Computed values

formula  case  functional  remark  Bader charge of the reacting Zr atom at the transition state [e]  Bader charge of the reacting C atom at the transition state [e]  Bader charge of the reacting N atom at the transition state [e]  Bader charge of the reacting H atom at the transition state [e]
hydroxylated α-cristobalite SiO2(101) (single silanols, 4.9 OH/nm²)  reaction O-Zr(NEtMe)3* → O-ZrH(NEtMe)2* + MeN=CHMe (β-hydride elimination; following O-H* + Zr(NEtMe)4 → O-Zr(NEtMe)3* + HNEtMe; the grafted Zr is bonded to one O and one OH of the surface), A_cell = 1.63 nm²  r2SCAN+rVV10  charges from the smooth valence density  2.44  0.61  -1.35  -0.45